Simulation summary

formula & space group & method & remark & energy of mixing ΔE_mix (reference states: TiC and TiO, both in space group Fm3̄m) [meV per atom] \\
\hline
cubic Ti₄CO₃ & Pm3̄m & MACE-MPA-0 (machine-learned potential) & doubtful: the cell and its end members may not have kept one structure & -94.20 \\